Calculated properties

HSE06 on r2SCAN geometries run on InGaZnO₄ in a low-density amorphous state at 5.53 g/cm³, Zn atom (neighbours O at 1.82, 1.93 and 2.02 Å; nearest metal Zn at 2.54 Å; 3.91 Å from the defect) at an O vacancy holding one H (charge 0; as H on metal; the missing O was bonded to 3 In and 1 Ga; nearest metals Ga at 1.9 Å, In at 2.6 Å, In at 2.6 Å, In at 3.2 Å and Ga at 3.2 Å) (remark: not checked against measurements; a learned potential made the glass; the isotropic part lacks core polarization; this form is never the stable one in HSE06) finished: isotropic ⁶⁷Zn hyperfine coupling = 118 MHz, principal ⁶⁷Zn hyperfine value (smallest in size) = 105 MHz, principal ⁶⁷Zn hyperfine value (middle in size) = 107 MHz, principal ⁶⁷Zn hyperfine value (largest in size) = 142 MHz
r2SCAN run on amorphous oxide of Ga and Zn in the atomic ratio 1:1, Zn atom (neighbours O at 1.92, 1.96 and 1.97 Å; H at 1.68 and 1.78 Å; nearest metal Ga at 3.10 Å; 1.68 Å from the defect) at an O vacancy holding two H (charge +1; as two H on metals; the missing O was bonded to 2 Ga and 1 Zn; nearest metals Ga at 2.0 Å, Zn at 2.0 Å, Ga at 2.4 Å, Zn at 3.1 Å and Ga at 3.2 Å) (remark: a learned potential made the glass; the structure isn't a minimum in HSE06; the isotropic part lacks core polarization; this form is never the stable one in HSE06) finished: isotropic ⁶⁷Zn hyperfine coupling = -37.3 MHz, principal ⁶⁷Zn hyperfine value (smallest in size) = -26.2 MHz, principal ⁶⁷Zn hyperfine value (middle in size) = -36.4 MHz, principal ⁶⁷Zn hyperfine value (largest in size) = -49.4 MHz
r2SCAN run on amorphous InGaZnO_x (In/Ga/Zn molar ratio 1/3/6), Zn atom (neighbours O at 1.93, 1.98, 2.07 and 2.09 Å; H at 1.83 Å; nearest metal Ga at 2.84 Å; 1.83 Å from the defect) at interstitial H (charge 0; as H on metal; nearest metals Zn at 1.8 Å, Zn at 1.8 Å, Ga at 2.9 Å, Ga at 2.9 Å and Zn at 3.2 Å) (remark: a learned potential made the glass; the structure isn't a minimum in HSE06; the isotropic part lacks core polarization; this form is never the stable one in HSE06) finished: isotropic ⁶⁷Zn hyperfine coupling = -43.9 MHz, principal ⁶⁷Zn hyperfine value (smallest in size) = -32.2 MHz, principal ⁶⁷Zn hyperfine value (middle in size) = -46.4 MHz, principal ⁶⁷Zn hyperfine value (largest in size) = -53.0 MHz
LAK on r2SCAN geometries run on amorphous oxide of Ga and Zn in the atomic ratio 1:2, Zn atom (neighbours O at 1.92, 1.97 and 1.98 Å; nearest metal Ga at 2.86 Å; 1.73 Å from the defect) at an O vacancy (charge +1; the missing O was bonded to 2 Ga and 2 Zn; nearest metals Zn at 1.7 Å, Ga at 1.8 Å, Ga at 2.2 Å, Zn at 2.9 Å and Ga at 3.6 Å) (remark: not checked against measurements; a learned potential made the glass; the isotropic part lacks core polarization; this form is never the stable one in HSE06) finished: isotropic ⁶⁷Zn hyperfine coupling = 107 MHz, principal ⁶⁷Zn hyperfine value (smallest in size) = 96.0 MHz, principal ⁶⁷Zn hyperfine value (middle in size) = 101 MHz, principal ⁶⁷Zn hyperfine value (largest in size) = 124 MHz